Simulation summary

Al₄CN₂O [I4̄2m, no. 121] | PBEsol | V/N 10.8 A^3/atom
MgZn₄S₂Se₃ [R3m, no. 160] | MACE-MPA-0 (machine-learned potential) | elastic constant C44 21.06 GPa | Poisson's ratio (Voigt–Reuss–Hill average) 0.313 | longitudinal acoustic velocity (polycrystalline average) 4.662 km s⁻¹ | polycrystalline transverse sound velocity 2.433 km s⁻¹ | Debye characteristic temperature from elastic data 285.2 K